First-principles data

Formula	Symmetry	Theory	Result
monoclinic CrScN2	C2/m	HSE06	theoretical band gap 2.2 eV
cubic RhAgCs2Cl6	Fm-3m	PBE	theoretical least direct gap 0.50 eV
orthorhombic CuNBr	Cmce	r2SCAN+rVV10	magnetic moment 0.0 μB/atom
monoclinic Lu5CsSe8	C2/m	HSE06	theoretical band gap 2.1 eV
trigonal Hf2CdSrS6	P-31m	HSE06	theoretical band gap 2.7 eV
Rb2AlF5	P4/mmm	HSE06	magnetic moment 0.0 μB/atom
orthorhombic CoEu2Si3	Fmmm	PBE	formation energy -0.6 eV/atom
cubic Mo3Zr	Pm-3n	r2SCAN	volume 17 Å³/atom